DFT results

Task: estimate the r2SCAN+rVV10 result for Ba2Sn3Bi2 (C2/m).
Answer: optical absorption per unit volume of a small spherical particle in water between 400 and 700 nm 14 μm²/μm³ and optical absorption per unit volume of a small spherical particle in water between 700 and 1350 nm 4.8 μm²/μm³